First-principles data

Crystal	Space group	System	Method	Lattice contribution to the thermal conductivity [W/m-K]	Isotopically pure κ_ph [W/m-K]	Lattice thermal conductivity at a grain size of 100 nm [W/m-K]	Lattice contribution to the thermal diffusivity [mm²/s]	C_V per unit volume [MJ/(m³ K)]	Heat-capacity-weighted mean anharmonic linewidth relative to frequency (%)
TiTaV2O6	P1	at 600 K	r²SCAN+U	5.7	5.7	3.9	1.6	3.49	3.1
Sr3Ga4O9	P-1	at 300 K	r²SCAN	2.2	2.2	1.7	1.0	2.15	2.7
BaZn3Sn4O12	Im-3	at 300 K	r²SCAN	6.2	6.6	4.5	2.2	2.77	2.0
ordered In0.25Ga0.75Sb	P-43m	calculated at 300 K	r²SCAN+rVV10	17	18	6.7	13	1.32	0.57